DFT results

## Si-H scission by OH⁻ (aq., Si(OSiH3)3-H cluster for native Si oxide), 3 further explicit waters, etchant at 1 mol/L, associative path
ωB97M-V/SMD//B3LYP-D4 results
remark: this method missed its lab check
Gibbs free energy of the product complex relative to the separated reactants at 25 °C: -108.4 kJ/mol

## amorphous InGaZnO4, O atom (bonded to 3 Ga; 2.75 Å from the defect) at interstitial H (charge -1; as a hydroxyl; nearest metals Zn at 2.1 Å, Ga at 2.4 Å, In at 2.5 Å, Zn at 2.6 Å and Zn at 2.7 Å)
r²SCAN results
remark: such values missed their lab check; a learned potential made the glass; metals trap two of the electrons, and in HSE06 such forms are almost never as stable as charge +1; includes a lasting rearrangement of the glass
¹⁷O C_Q: 4.44 MHz
quadrupolar asymmetry parameter ηQ: 0.27

## SiF2CH3* dissociation into CH3* and SiF2* on the Ni/Si-terminated NiSi(111) surface
rev-vdW-DF2 results
remark: this method missed its lab check; a stray imaginary mode, so a lower structure may lie near
reaction barrier measured from the adsorbed reactant: 0.89 eV

## hexagonal molybdenum ditelluride, magnesium at an interstitial site
r2SCAN+rVV10 with HSE06 band edges results
remark: a lower state may be missing; a charge may not be stable
double donor level (2+/1+) above Ev: 0.97 eV
double donor level (2+/1+) below Ec: 0.22 eV

## polar o-ZrO2 with 6.25% of the cations replaced by Ce, (001) film at 0% biaxial strain, one quasi-random Zr30Ce2O64 cell
r2SCAN+rVV10 results
remark: not checked against measurements
unit-cell edge length a: 5.289 Å
b-axis length: 5.088 Å
unit-cell parameter c: 5.111 Å

## a C dangling bond (backed by three Si) with added F near the interface of SiO2 on the polar faces of 4H-SiC (model 3), 0.9 Å into the 4H-SiC from interface 2, the C face, (000-1), of 4H-SiC against SiO2
r²SCAN results
remark: one site in one model; a metastable level in HSE06; a lower structure may be missing; a nearby site is lower; a lower state of another sort isn't counted; includes a wider rearrangement of the stack; the same calculation in HSE06 missed its lab check
thermodynamic transition level ε(-1/-2) relative to the 4H-SiC valence band maximum: 2.22 eV

## a free-standing (110) film of 6 cation layers cut from tetragonal (P42/nmc) HfO2, indexed on a 3.6 × 3.6 × 5.2 Å cell, 2×1 cell, bare, held to its symmetry
one-shot HSE06 on r2SCAN+rVV10 orbitals and geometries results
remark: not checked against measurements; keeps its phase only while its symmetry is held; the k-mesh can miss a band edge
average bulk-based EA of the two surfaces: 2.67 eV

## amorphous Si3N4 with 4.3 NH2 and 4.3 NH per nm², etch step (*N)2SiF2 + H2O(g) → (*N)SiF2(OH) + *NH (H2O breaking the Si-N back bond; once the site has reacted with 1 HF), at the Si that starts bonded to F at 1.59, F at 1.60, N at 1.72 and N at 1.73 Å, whose 1.72 Å bond breaks, 1.16 nm² cell
HSE06-D3(BJ)//r2SCAN+rVV10 results
remark: r2SCAN+rVV10 missed its lab check on barriers; its edge-sharing tetrahedra may be unusually reactive; one patch of a glass that a learned potential made; one site of one small amorphous model; the surface is metastable, as it has a lower form
activation barrier relative to the adsorbed reactants: 1.77 eV
saddle-point energy relative to the separated-reactant asymptote: 1.13 eV
Ea (reverse): 1.53 eV

## isolated neutral N–Rh atom pair, lowest electronic state found, classical scattering by the repulsive part of the potential, Rh striking N at rest, by laboratory energy
scalar-relativistic r2SCAN results
remark: not checked against measurements
Sn(E = 835 eV): 416 eV Å²
Sn(E = 2504 eV): 786 eV Å²
Sn(E = 8347 eV): 1340 eV Å²
Sn(E = 25040 eV): 1800 eV Å²

## cubic scandia, fluorine-hydrogen pair (F_O–H_i), in its lowest form at each charge
DD-r2SCAN results
remark: the pair may not be bound; not checked against measurements
transition level (2+/0) above Ev: 4.00 eV
pressure coefficient of the (+2/0) charge transition level with respect to the valence band edge: 0 meV/GPa
pressure coefficient of the (+2/0) transition level relative to the conduction band, as depth below the CBM: 8 meV/GPa

## gas-phase reaction BCl3(NMe3) → BCl3 + NMe3
PBE0-D3(BJ) results
remark: this method missed its lab check
bond-breaking enthalpy at 298 K: 126.9 kJ/mol
ΔS_rxn at 298 K and 1 bar: 183 J/(mol K)

## N on O's site in amorphous In-Ga oxide (In:Ga = 2:1), at an O site originally bonded to In at 2.14 Å, In at 2.16 Å, In at 2.20 Å, In at 2.38 Å
DD-PBE0 results
remark: a learned potential made the glass; not checked against measurements, and a related check on crystals missed; a single hole may be bound too weakly; one site in one model
effective correlation energy U_eff: -0.68 eV

## fluorinated β-Ga2O3(010), with 11.6 F per nm², reaction Ga(SCH3)2* + F* → Ga vacancy + GaF(SCH3)2(g) at a top Ga atom (originally bonded to 3 F and 2 O), 1.37 nm² cell
RPBE//r2SCAN+rVV10 results
remark: not checked against measurements; a state may be metastable; the surface is metastable, as it has a lower form
desorption energy (E_des) of the etch product: 2.21 eV

## 4H-silicon carbide in #186, boron-phosphorus pair (B_C–P_Si), in its lowest form at each charge
r²SCAN results
remark: not checked against measurements
relaxation volume in charge state 0: 2.5 Å^3
strain derivative of the formation energy in charge state 0 under tensile biaxial strain in the (001) plane: -62 meV/%
strain coefficient of the formation energy for uniaxial stress along [100], tension positive, charge state q = 0: -25 meV/%

## the reaction CHCHCCH* → CHCHCC* + H* on Cu(111)
rev-vdW-DF2 results
stretched C-H bond length in the TS geometry (bond breaking): 1.57 Å
ν‡ (magnitude of the imaginary frequency, fixed slab): 1105 cm-1
transition-state net Bader charge of the adsorbate: -0.93 e
ZPE(TS) − ZPE(reactant state): -0.17 eV

## net deposition reaction 2PtF6(g) + 4SiH3Cl(g) = Pt2Si(s) + 3SiF4(g) + 4H2(g) + 4HCl(g)
rev-vdW-DF2 results
remark: this method missed its lab check, putting depositions too far uphill
ZPE-uncorrected reaction energy (electronic energies only): -31.82 eV
Gibbs free energy of reaction at 200 °C and 1 bar partial pressure of each gas: -34.36 eV
Gibbs free energy of reaction at 300 °C and 1 bar partial pressure of each gas: -34.86 eV
Gibbs free energy of reaction at 400 °C and 1 bar partial pressure of each gas: -35.37 eV

## a 2-atom Mo cluster on Ru(0001), with a quarter layer of O in hcp hollows (2×2), lowest form found, unreacted with the surface
GGA-PBEsol results
remark: the same calculation in r2SCAN+rVV10 missed its lab check; rests on an intact structure that is metastable against reacting with the surface
cluster binding energy per atom vs. separated adatoms on the surface (positive = bound): 0.48 eV
binding energy of one atom to the rest of the adsorbed cluster, relative to an isolated adatom (positive if bound): 0.95 eV
formation energy per metal atom (reference: bulk metal): 1.86 eV
per-atom atomization energy of the supported cluster, to free atoms and the bare surface: 5.26 eV

## a-SiO2 with a surface OH coverage of 4.1 per nm², tricarbonyl(trimethylenemethane)ruthenium adsorbed on a full inhibitor layer of acetic acid (bound by AcOH + OH* → C2H3O2* + H2O; 3.4 per nm²), less one molecule per cell,, 1.45 nm² cell
transition-state theory on r2SCAN+rVV10 results
remark: not checked against measurements; one patch of a glass that a learned potential made; the slab has a lower form; with estimated vibrations
Arrhenius desorption activation energy of the intact molecule at 250 °C: 0.54 eV
log10 of the frequency factor for molecular desorption in s⁻¹ at 250 °C: 17.6
log10 k_des (k_des in s⁻¹) for desorption of the intact molecule at 150 °C: 11.2
log10 k_des (k_des in s⁻¹) for desorption of the intact molecule at 250 °C: 12.4

## SiClF3* → SiF3* + Cl* on Co/Si-terminated CoSi(100)
harmonic transition-state theory on rev-vdW-DF2 results
remark: this method missed its lab check on barriers; DFT didn't follow the whole path
log10 of the forward rate coefficient in s⁻¹ at 200 °C: 7.9
log10 of the forward rate coefficient in s⁻¹ at 300 °C: 8.6
log10 of the forward rate coefficient in s⁻¹ at 400 °C: 9.1
log10 kb (s⁻¹ per site, unit coverages) at 300 °C: -0.2
base-10 logarithm of the reactive sticking coefficient at 300 °C: -4.1

## vacuum-separated ZrO2 (112) slab containing 8 cation planes and constructed from the tetragonal structure (space group P42/nmc), indexed on a 3.6 × 3.6 × 5.2 Å cell, with 3 HF taken up on each face per 37 Å² cell
r2SCAN on r2SCAN+rVV10 geometries results
remark: not checked against measurements
E(parent bulk) − E(monoclinic P21/c bulk): 79.8 meV per cation

## the reaction AlF3* → AlF2* + F* on Mo(321)
rev-vdW-DF2 results
remark: this method puts whole depositions too far uphill
ΔE_rxn (species adsorbed separately): -0.17 eV

## cubic magnesium oxide in #225, in tension along [111], other stresses relaxed
RPBE results
remark: past the first instability in r2SCAN
true stress σ at a tensile strain of 47.5%: 62.8 GPa
true stress σ at a tensile strain of 50%: 62.0 GPa

## silicon, zinc-zinc pair (Zn_Si–Zn_Si), charge 0, spin 1, about D3d symmetry, nucleus: Si with 4 Si at 2.35 to 2.36 Å, 3.8 Å from the atom with the most spin, mean of 12 alike
HSE results
remark: the ground state is unsure; probably depends on the cell's size; the isotropic part lacks core polarization
smallest-magnitude principal value of the ²⁹Si hyperfine tensor: -0.49 MHz
intermediate-magnitude principal value of the ²⁹Si hyperfine tensor: -0.58 MHz
largest-magnitude principal value of the ²⁹Si hyperfine tensor: -4.86 MHz

## cubic cobalt disilicide in #225, randomly distributed P_Si substitutional defects, 5.8 per 100 lattice sites, or 9% of the Si sites, atoms at rest, averaged over directions
PBEsol + Kubo-Greenwood results
remark: not checked against measurements; the extrapolation to zero broadening is over 20% unsure
residual electrical resistivity: 4.3 micro-ohm cm
ρ_res/c (c = defect concentration): 0.74 μΩ cm per % of sites

## rutile TiO2/HfO2 (001) superlattice, 1 and 3 cation planes in turn, stress-free, space group Cmmm
r2SCAN+rVV10 results
remark: not checked against measurements
fraction of O character at the top of the valence band: 0.99
Ti weight at the conduction band minimum (CBM): 0.76
Hf weight at the conduction band minimum (CBM): 0.17
O weight at the conduction band minimum (CBM): 0.07

## amorphous In-Zn-O with In:Zn = 1:5, Zn atom (bonded to 4 O and 1 H; to 4 O without the defect; 1.90 Å from the defect) at interstitial H (charge -1; as H on metal; nearest metals Zn at 1.6 Å, Zn at 1.9 Å, Zn at 2.4 Å, Zn at 2.4 Å and Zn at 2.9 Å)
r²SCAN results
remark: not checked against measurements; a learned potential made the glass; usually not the lowest form at this charge; without the cell's charged background, about 0.2 eV higher per unit of positive charge; with the core hole its sign may differ
Zn 1s binding energy shift in the initial-state approximation, relative to the Zn mean in the pristine film: 0.15 eV
initial-state Zn 1s core-level binding energy shift relative to the same atom in the defect-free structure: 0.43 eV

## Zr5Sn3Se in P63/mcm, r2SCAN structure
r2SCAN + spin-orbit coupling + Boltzmann transport with a constant mean free path results
remark: not checked against measurements
transverse orbital magnetoresistance ratio averaged over three axes for field times mean free path of 100 T nm: 2.4 %
transverse orbital magnetoresistance ratio averaged over three axes for field times mean free path of 1000 T nm: 61 %
relative resistivity change from orbital motion in a longitudinal magnetic field, averaged over three axes at Bℓ = 100 T nm: 0.81 %
relative resistivity change from orbital motion in a longitudinal magnetic field, averaged over three axes at Bℓ = 1000 T nm: 20 %

## anatase TiO2 co-doped with 1 Sr and 2 Ta on Ti sites per 16 formula units, lowest arrangement found, stress-free, space group C2, the ideal anatase cell's axes a ≤ b, single domain at 0 K and fixed strain
GGA-PBEsol results
remark: the same calculation in r2SCAN+rVV10 missed its lab check
average static dielectric constant: 44.2
static κ along the a axis: 52.5
static permittivity εb: 52.5
static εr along c: 27.6

## cubic rhodium metal in #225, self-supporting film (orientation (100), thickness 0.76 nm), 4 atomic layers, with 6.9 N atoms/nm² adsorbed in an ordered layer on the top face, 300 K, current along [001]
r²SCAN results
remark: not checked against measurements; for the clean film: magnetic here, unlike the bulk, perhaps spuriously; for the clean film: functionals differ widely on its moments
fraction of the adsorbate-free film's ballistic conductance along the same lattice direction: 0.766

## amorphous In-Ga-Zn-O (In:Ga:Zn = 2:1:1), O atom (bonded to 1 In, 1 Ga and 2 Zn; 2.82 Å from the defect) at interstitial H (charge -1; as a hydroxyl; nearest metals Zn at 2.5 Å, Zn at 2.6 Å, Ga at 2.7 Å, In at 2.8 Å and Ga at 3.0 Å)
r²SCAN results
remark: such values missed their lab check; a learned potential made the glass; the structure isn't a minimum in HSE06; metals trap two of the electrons, and in HSE06 such forms are almost never as stable as charge +1; includes a lasting rearrangement of the glass
¹⁷O C_Q: 3.09 MHz
quadrupolar asymmetry parameter ηQ: 0.52

## CO* → C* + O* on Al/Sc-terminated Al3Sc(111)
RPBE//rev-vdW-DF2 results
remark: not checked against measurements; an adsorbed atom has sunk below the surface
ΔE_rxn (species adsorbed separately): -1.82 eV

## elementary step CH3Br* + * → CH3* + Br* on Al3Ti(110) with Al termination
optB88-vdW//rev-vdW-DF2 results
remark: the same calculation in rev-vdW-DF2 missed its lab check
reaction barrier measured from the adsorbed reactant: 0.57 eV
saddle-point energy with respect to the gaseous reactant: 0.17 eV